Q: What does r2SCAN on HSE06 geometries give for lithium at the gallium position paired with hafnium at the gallium position (LiGa–HfGa) in monoclinic Ga₂O₃ (0 charge state, spin-1/2, at Ga sites with 6 and 6 O neighbors at average distances of 2.00 and 2.00 Å respectively, near-C1 symmetry)?
A: The net spin magnetization summed over all Ga sites is -0.02 electrons, the net spin magnetization summed over all Hf sites is 0.00 electrons, the net spin magnetization summed over all Li sites is 0.00 electrons and the net spin magnetization summed over all O sites is 1.02 electrons.